formula	system	method	remark	barrier to migrate 10 Å from its lowest site [eV]
iridium interstitial in amorphous ZnSnO3	charge +3, mean over cells	PBEsol on r2SCAN geometries	not checked against measurements; a learned potential made the glass; an electronic state is unsure; a saddle is unconfirmed	3.63
rhodium interstitial in amorphous Ta2O5	charge +2, mean over cells	DD-PBE0 on r2SCAN geometries	not checked against measurements; a learned potential made the glass	1.82
tungsten interstitial in amorphous Ta3N5	charge +6, mean over cells	DD-PBE0 on r2SCAN geometries	not checked against measurements; a learned potential made the glass; a saddle is unconfirmed; a lower path may be missing; the glass settles at the lowest site, which raises the barrier	8.04
interstitial Bi in a-SiN:H with 20 at.% H	charge 0, mean over cells	r²SCAN	not checked against measurements; the glass is a bond-switching model; a lower path may be missing; charge or spin leaves the guest in some cells; an electronic state is unsure	4.31
ruthenium interstitial in amorphous ZrSiO4	charge +1, mean over cells	DD-PBE0 on r2SCAN geometries	not checked against measurements; a learned potential made the glass; an electronic state is unsure	1.73
an extra Au atom in hydrogenated amorphous silicon carbonitride (SiCN:H) with 39% H	charge 0, mean over cells	HSE06 on r2SCAN geometries	not checked against measurements; the glass is a bond-switching model; a lower path may be missing; charge or spin leaves the guest in some cells	1.35
ruthenium interstitial in amorphous SrTiO3	charge 0, mean over cells	HSE06 on r2SCAN geometries	not checked against measurements; a learned potential made the glass; a lower path may be missing	2.88
silver interstitial in amorphous HfO2	charge +1, mean over cells	HSE06 on r2SCAN geometries	not checked against measurements; a learned potential made the glass; a lower path may be missing; the glass settles at the lowest site, which raises the barrier	2.80
silver interstitial in amorphous AlN	charge 0, mean over cells	HSE06 on r2SCAN geometries	not checked against measurements; a learned potential made the glass; charge or spin leaves the guest in some cells; may be too low, as a lower state was found; a lower path may be missing	2.82
zinc interstitial in amorphous SnO2	charge +2, mean over cells	PBEsol on r2SCAN geometries	not checked against measurements; a learned potential made the glass; may be too low, as a lower state was found	2.42
an extra Ag atom in amorphous La2Si2O7	charge +1, mean over cells	HSE06 on r2SCAN geometries	not checked against measurements; a learned potential made the glass	1.75
added Mo atom in a-SiCN:H (H content 21 at.%)	charge +1, mean over cells	DD-PBE0 on r2SCAN geometries	not checked against measurements; the glass is a bond-switching model; an electronic state is unsure; the guest binds to a flaw of the glass in some cells; charge or spin leaves the guest in some cells	4.44
zinc interstitial in amorphous WO3	charge +2, mean over cells	HSE06 on r2SCAN geometries	not checked against measurements; a learned potential made the glass; may be too low, as a lower state was found; a lower path may be missing	1.65
one additional Rh atom in an amorphous SiO2 network carrying one OH group per six Si atoms	charge +1, mean over cells	DD-PBE0 on r2SCAN geometries	not checked against measurements; the glass is a bond-switching model	0.83
germanium interstitial in amorphous Ta2O5	charge +4, mean over cells	DD-PBE0 on r2SCAN geometries	not checked against measurements; a learned potential made the glass; a lower path may be missing	2.87
ruthenium interstitial in amorphous La2Hf2O7	charge +1, mean over cells	r²SCAN	not checked against measurements; a learned potential made the glass; a lower path may be missing	2.23
interstitial Ag in a-SiN:H with 20 at.% H	charge 0, mean over cells	r2SCAN+rVV10 on r2SCAN geometries	not checked against measurements; the glass is a bond-switching model; charge or spin leaves the guest in some cells; the glass settles at the lowest site, which raises the barrier	1.80
an extra Mo atom in amorphous MgAl2O4	charge 0, mean over cells	HSE06 on r2SCAN geometries	not checked against measurements; a learned potential made the glass; charge or spin leaves the guest in some cells; an electronic state is unsure; a lower path may be missing	3.50
Sr interstitial in amorphous SiBCN with an H content of 8%	charge 0, mean over cells	r2SCAN+rVV10 on r2SCAN geometries	not checked against measurements; the glass is a bond-switching model; the guest binds to a flaw of the glass in some cells	2.51
germanium interstitial in amorphous AlN	charge 0, mean over cells	PBEsol on r2SCAN geometries	not checked against measurements; a learned potential made the glass; a lower path may be missing	3.88
an extra Cu atom in amorphous La2Si2O7	charge +1, mean over cells	r²SCAN	not checked against measurements; a learned potential made the glass	1.46
platinum interstitial in amorphous Al2O3	charge 0, mean over cells	HSE06 on r2SCAN geometries	not checked against measurements; a learned potential made the glass	3.19
magnesium interstitial in amorphous La2Si2O7	charge +2, mean over cells	r2SCAN+rVV10 on r2SCAN geometries	not checked against measurements; a learned potential made the glass; a lower path may be missing; the glass settles at the lowest site, which raises the barrier	2.83
an extra Ir atom in amorphous Na2Si2O5	charge +2, mean over cells	HSE06 on r2SCAN geometries	not checked against measurements; a learned potential made the glass; a lower path may be missing	3.29
silver interstitial in amorphous Zr2Al2O7	charge +1, mean over cells	DD-PBE0 on r2SCAN geometries	not checked against measurements; a learned potential made the glass	2.31
an extra Mo atom in hydrogenated amorphous silicon nitride (SiN:H) with 20% H	charge 0, mean over cells	r²SCAN	not checked against measurements; the glass is a bond-switching model; a lower path may be missing; the glass settles at the lowest site, which raises the barrier; may be too low, as a lower state was found	3.34
one additional Ti atom in an amorphous SiOₓ network with x = 1.5	charge +1, mean over cells	r²SCAN	not checked against measurements; the glass is a bond-switching model; charge or spin leaves the guest in some cells; an electronic state is unsure	1.47
an extra Ti atom in organosilicate glass (SiCOH) with CH2 as a quarter of its bridges	charge 0, mean over cells	DD-PBE0 on r2SCAN geometries	not checked against measurements; the glass is a bond-switching model; an electronic state is unsure; a lower path may be missing	2.75
indium interstitial in amorphous Zr2Al2O7	charge +3, mean over cells	r2SCAN+rVV10 on r2SCAN geometries	not checked against measurements; a learned potential made the glass; a lower path may be missing	4.03